Computed values

When a substrate-free ZrO2 film 2 cation layers thick, cut parallel to the (001) plane of the monoclinic P21/c crystal (2 O removed per 27 Å² of each surface, with 2 F added in place of each) is calculated with HSE06 on r2SCAN+rVV10 geometries (remark: not checked against measurements; the k-mesh can miss a band edge), the bulk-referenced electron affinity (average of the two surfaces) is 5.34 eV.
We ran r2SCAN+rVV10 on a substrate-free HfO2 film 8 cation layers thick, cut parallel to the (010) plane of the monoclinic P21/c crystal (pristine surface) (remark: not checked against measurements; the k-mesh can miss a band edge) and found that its bulk-referenced electron affinity (average of the two surfaces) is 3.70 eV.